Computed values

Q: What does r²SCAN give for a perfect crystal of fcc Cu (pulled normal to (410) at 0 K with the lateral lattice held and no shear, in its smallest cell, which allows no slip)?
A: The mean lateral stress at maximum σ_n, tensile stresses positive is 16.3 GPa.